Simulation summary

crystal, symmetry, case, method, remark, result
Ca(LuxAl1−x)2O4 (x = 0.75), Pnma, configurationally random alloy, r2SCAN, -, energy of formation -3.50 eV per atom
Y2Ba2O5, C2/m, interstitial Y, r²SCAN with HSE06 band edges, further charges may be stable, unpaired electrons (charge +3) 0.00; unpaired electrons (charge +2) 1
ZnMg2Se2S, Cmc2_1, "Al on the Mg site, defect formation energy minimized over growth conditions", r²SCAN with HSE06 band edges, -, formation energy with Fermi level in mid gap -0.30 eV
weberite-type TaY3O7, C222_1, "neutral missing Ta atom, Ta-rich chemical potentials", r2SCAN, -, unrelaxed formation energy 19.45 eV; change of net moment 3 μB
Ga2Ag2TeSe3, C2, N on the Te site, HSE06, -, transition level above valence band (0/-1) 0.04 eV; transition level below conduction band (0/-1) 1.33 eV
Sr7GeN6, Pbcn, "N vacancy, site 8d at 0.04 0.4 0.36", r²SCAN with HSE06 band edges, further charges may be stable, unpaired electrons (charge +3) 0.00; unpaired electrons (charge +2) 1; unpaired electrons (charge +1) 0.00
Fe3Tb4B6, C2/m, "(110) facet, terminated by Tb over 2 B and Tb and, on the other side, terminated by Tb over 2 B and Fe", r2SCAN, -, mean surface energy 1.85 J/m²; mean tensile surface stress averaged over directions 1.8 N/m
zircon-type ZrSiO4, -, Al on the Si site, HSE06, further charges may be stable, zero phonon line (electron capture at charge 0) 5.82 eV; relaxation energy (electron capture at charge 0) 1.36 eV; mean phonon energy (electron capture at charge 0) 63 meV; lower bound on the Huang Rhys factor (electron capture at charge 0) 21.8; classical barrier to nonradiative capture (electron capture at charge 0) 3.64 eV; emission peak if radiative (electron capture at charge 0) 4.45 eV
C6H4CuN6O2, P2_1/m, -, r²SCAN+rVV10, -, exfoliation energy 19.3 meV/Å²; exfoliation energy 38 meV/atom; layer step in vacuum level 0.89 eV; layer thickness between outermost nuclei 4.72 Å
Mg8Pd, I4/mmm, "(101) surface, ending in half a plane of Mg2Pd over 3 Mg", r2SCAN, -, tensile surface stress averaged over directions 1.1 N/m
Zr2WO4(PO4)2, Pbcn, "N on O's site, site 8d at 0.07 0.35 0.87, in the growth that favours it most", r²SCAN with HSE06 band edges, -, formation energy with Fermi level at valence band top (charge +2) 1.62 eV; formation energy with Fermi level at valence band top (charge +1) 2.62 eV; formation energy with Fermi level at valence band top (charge 0) 3.77 eV; formation energy with Fermi level at valence band top (charge -1) 5.81 eV
Zr(HPO4)2·H2O, P2_1/c, electron self-trapping, r²SCAN+rVV10, "The perfect crystal gains by a distortion that a defect or a carrier set off in another calculation, so it is probably unstable at 0 K, and these numbers are for the undistorted form", trapping energy 1.11 eV; level below conduction band 2.42 eV; distortion energy 1.28 eV; hopping barrier 0.27 eV
Zr3Ge, P4_2/n, dilute As dopant, r2SCAN, it replaces Ge; with a chemical potential of -2.42 eV for the replaced atom, heat of solution from its element -3.41 eV
Ti3HfO8, P-1, missing Hf atom, HSE06, -, transition level above valence band (+2/0) 1.12 eV; transition level below conduction band (+2/0) 2.94 eV
Re3S4Br, P2_1/c, "(011) facet, terminated by Br over S, from the bulk band edges", HSE06, -, electron affinity 4.54 eV
Sn3Sc5Si, P6_3/mcm, "(10-11) facet, terminated by half a plane of Sc2Si over Sn", r2SCAN, -, surface energy 1.25 J/m²